First-principles data

## La3Cr5PbO14 in P321
PBE+U results
magnetic moment per atom: 0.65 μ_B/atom

## MgCr4Se8 in R3m, with the lattice vectors of MgCr4S8
PBE results
magnetic moment per atom: 0.78 μ_B/atom